Calculations on tetragonal Th2Ge in I4/mcm, No. 140 with anisotropic Eliashberg theory in PBEsol yield an anisotropic Eliashberg T_c of 0.0 K. With r2SCAN with independent particles and HSE06's gap, where absorption reaches 1 per μm, we obtain for orthorhombic Mo3Se2S4 in Amm2, No. 38 (gap: HSE06, wavelength: 589, thickness: 500) (remark: by direct transitions alone, 0.16 eV above the indirect gap) an E(α = 1 μm⁻¹) of 2.00 eV. With r2SCAN meta-GGA, we obtain for monoclinic LiAsSeS in Cc, No. 9 a net magnetic moment μ of 0.00 μ_B/atom. With r2SCAN+rVV10, we obtain for Ra2BaCaBi2 in Immm a net magnetic moment μ of 0.00 μ_B/atom.